First-principles data

formula & space group & system & theory & remark & result \\
\hline
CH2 on S's site in free-standing monolayer 2H-WS2 & - & - & rev-vdW-DF2 & a lower bound, as the guest's own compounds aren't counted; not checked against measurements & formation energy when neutral (W-rich, with C from graphite and H from H2 gas) 0.86 eV; formation energy when neutral (S-rich, with C from graphite and H from H2 gas) 2.10 eV \\
gaseous MgCl & - & name: magnesium monochloride & ωB97M-V//ωB97X-D3(BJ) & - & Mg 3s share of the orbital emptied by vertical ionization 76 %; Cl 3p share of the orbital emptied by vertical ionization 12 %; share of the orbital emptied by vertical ionization that lies outside the free atoms' occupied shells 10 %; root-mean-square radius of the orbital emptied by vertical ionization 1.9 Å \\
reaction Ru(Me-amd)2(CO)2* + O* → Ru(CH3NC(CH3)NCH2)(Me-amd)(CO)2* + OH* on Ru(0001) & - & Me-amd: N,N'-dimethylacetamidinate & r²SCAN+rVV10//rev-vdW-DF2 & the same calculation in rev-vdW-DF2 missed its lab check & activation barrier from the separately adsorbed reactants 1.69 eV \\
NiAl & Pm-3m & free-standing 0.72 nm thick (100) film, 5 atomic layers, both faces Al-terminated, with 6.1 Cl atoms/nm² adsorbed in an ordered layer on the top face & r²SCAN & - & height of Cl above the film's highest atom 2.15 Å; shortest distance from adsorbed Cl to Al 2.15 Å \\
α-quartz SiO2(10-10) with 7.6 vicinal silanols per nm² & - & band of the O-H stretch of weakly hydrogen-bonded OH bonded to Si (5 modes per cell), 1.3 nm² cell & PBEsol & not checked against measurements & infrared intensity (per cell, field normal to the surface) 32 km/mol \\
sapphire (Al₂O₃) & - & Ni substitutional on Al (Ni_{Al}), ground-state structure at each charge state q & DD-r²SCAN & not checked against measurements & relaxation volume (charge -1, Fermi level at the valence band top) 4.8 Å³; relaxation volume (charge -1, Fermi level at the conduction band bottom) -3.3 Å³ \\
an adatom of Ni on free-standing monolayer GaSe & - & - & HSE06 & the same atoms are lower as another defect; such values missed their lab check & transition level above valence band (+1/0) 1.50 eV; transition level below conduction band (+1/0) 1.35 eV; transition level relative to the vacuum level (+1/0) -4.81 eV; transition level above valence band (0/-1) 2.14 eV; transition level below conduction band (0/-1) 0.71 eV; transition level relative to the vacuum level (0/-1) -4.17 eV \\
Co & P63/mmc & randomly placed Si atoms on Co sites, 3.1 per 100 lattice sites, begun with parallel moments, atoms at rest, averaged over directions, two spin channels in parallel & LDA + Kubo-Greenwood on PBEsol geometries & not checked against measurements; the extrapolation to zero broadening is over 20% unsure; spin mixing could raise it; functionals differ widely on it & residual resistivity 11.8 μΩ cm; residual resistivity per defect concentration 3.8 μΩ cm per % of sites \\
CH₃CNCH₂ adsorbed on the Co/Si-terminated CoSi₂(110) surface & - & - & optB88-vdW//rev-vdW-DF2 & the same calculation in rev-vdW-DF2 missed its lab check & formation energy (against CH4(g), NH3(g) and H2(g)) 2.52 eV \\
the transition state of the gas-phase protolysis NbCl5 + (CH3)3CNH2 → Nb((CH3)3CNH)Cl4 + HCl & - & singlet path & ωB97X-D3(BJ) & - & magnitude of the imaginary frequency 458 cm-1; total Hirshfeld charge on the first reactant's atoms -0.03 e \\
gas-phase reaction GeO(OH)⁻ → GeO + OH⁻ & - & - & ωB97M-V//ωB97X-D3(BJ) & not checked against measurements & dissociation energy at 0 K 2.88 eV \\
an isolated pair of neutral Ga and Ag atoms & - & lowest electronic state found, classical scattering by the repulsive part of the potential, by centre-of-mass energy & scalar-relativistic MP2 & not checked against measurements & momentum-transfer cross section (at 100 eV) 4.39 Å²; momentum-transfer cross section (at 300 eV) 2.82 Å² \\